crystal  symmetry  system  functional  ionization potential [eV]
Pb3(BO3)2  C2/m  (001) surface  r2SCAN+rVV10  5.40
CaNiSi2O6  C2/c  (110) surface  r2SCAN+U  7.24
In2GeTe (110) surface  I-42d, #122  -  r2SCAN  4.81
CaMgO2  R-3m  (10-14) surface  r2SCAN+rVV10  4.62
TaCu3Te2Se2 (110) surface  Cmm2, #35  -  r2SCAN+rVV10  4.60
Na2CuP  Cmcm  (100) surface  r2SCAN+rVV10  2.36
β-indium monoselenide (0001) surface  -  -  r2SCAN  5.95
tetraarsenic triselenide (As4Se3)  Pnma, #62  (011) face  r2SCAN+rVV10  5.60